Compound, Symmetry, Theory, Hydrostatic bulk modulus [GPa]
ordered Ba₀.₅Sr₁.₅PdO₂F₂, P4mm, r2SCAN, 93.4
Co₄NiS₈, F-43m, r2SCAN, 73.2
Al₁₂LaO₁₉, P6₃mc, r2SCAN, 205
Ag₂GeO₂F₂, C2/m, r2SCAN, 90.0